Dion–Jacobson CsBa<sub>2</sub>Ta<sub>3</sub>O<sub>10</sub> | r2SCAN | number of 5p electrons per cesium atom in filled states: 6.0 | Cs 5p-band center vs. VBM (occupied states): -6.16 eV | number of 5p electrons per barium atom in filled states: 5.9 | Ba 5p-band center vs. VBM (occupied states): -10.16 eV | number of 5d electrons per tantalum atom in filled states: 2.4 | Ta 5d-band center vs. VBM (occupied states): -3.35 eV
PbTe2 [I4/mcm] | r2SCAN+rVV10 | average volume per atom: 33.0 Å3/atom
C<sub>16</sub>H<sub>14</sub>ClNO<sub>3</sub>S [P1, triclinic] | r2SCAN+rVV10 | energy spacing of the two uppermost valence bands: 0.29 eV
IrAs3O9 [P-1] | r2SCAN | number of 5d electrons per iridium atom in filled states: 7.0 | Ir 5d-band center vs. VBM (occupied states): -2.21 eV | number of 4s electrons per arsenic atom in filled states: 0.6 | As 4s-band center vs. VBM (occupied states): -11.27 eV | number of 4p electrons per arsenic atom in filled states: 1.2 | As 4p-band center vs. VBM (occupied states): -7.28 eV
CsCl-type TiBe | r2SCAN | G-modulus: 82.9 GPa | Young's modulus: 205 GPa | ν: 0.24 | D<sub>calc</sub>: 3.76 g/cm3 | bulk modulus: 130 GPa | A<sub>U</sub>: 1.2
GeSi [Pmma] | r2SCAN | enthalpy of formation: 0.01 eV atom⁻¹
V<sub>6</sub>RuSi [Pm-3, cubic] | r2SCAN | bulk modulus B<sub>0</sub>: 223 GPa
Nb<sub>2</sub>PdIn [Pmma, orthorhombic] | r2SCAN | Nb-4d N(E<sub>F</sub>) per eV per Nb atom: 0.63 | Pd-4d N(E<sub>F</sub>) per eV per Pd atom: 0.24 | In-5s N(E<sub>F</sub>) per eV per In atom: 0.058 | In-5p N(E<sub>F</sub>) per eV per In atom: 0.30
K<sub>2</sub>CaCdSb<sub>2</sub> [P-4m2, tetragonal] | r2SCAN+SOC | valence-band spin-splitting energy: 0.00 meV | SOC-induced conduction-band spin splitting: 0.00 meV | conduction-band spin-splitting constant α: 0.22 eV Å
KBa<sub>2</sub>ReN<sub>4</sub> [P2<sub>1</sub>, monoclinic] | HSE06 | computed direct band gap: 3.66 eV | computed band gap with SOC: 3.64 eV | computed min. direct gap (incl. SOC): 3.66 eV
K<sub>3</sub>Lu(PO<sub>4</sub>)<sub>2</sub> [P2<sub>1</sub>/m, monoclinic] | r2SCAN | G-modulus: 38.0 GPa | Young's modulus: 94.5 GPa | ν: 0.24 | D<sub>calc</sub>: 4.19 g/cm3 | bulk modulus: 58.1 GPa | A<sub>U</sub>: 0.51
La3CoWO6S3 [P63/m] | r2SCAN | V<sub>zz</sub> at the La nucleus: 7.22 ×10²¹ V/m² | η of the EFG at La: 0.85 | size of the La NMR quadrupolar coupling C<sub>Q</sub>: 36.0 MHz | highest nuclear quadrupole resonance frequency of lanthanum: 7.11 MHz | V<sub>zz</sub> at the Co nucleus: -2.01 ×10²¹ V/m² | η of the EFG at Co: 0.00
ordered In<sub>1.5</sub>Al<sub>0.5</sub>F<sub>3</sub> [Fmmm, orthorhombic] | r2SCAN | computed direct band gap deformation potential ∂E<sub>g</sub>,dir/∂ln V: 7.56 eV | bulk modulus: 37.6 GPa
Pd<sub>3</sub>Cu<sub>2</sub>Ag<sub>2</sub> [C2/m, monoclinic] | r2SCAN | computed band-gap energy: 0.00 eV
RhPt<sub>3</sub>Sb<sub>4</sub> [P2/m, monoclinic] | r2SCAN | average volume per atom: 20.4 Å3/atom
Ru<sub>2</sub>In<sub>2</sub>Ga [P4/mbm, tetragonal] | r2SCAN | bulk modulus B<sub>0</sub>: 152 GPa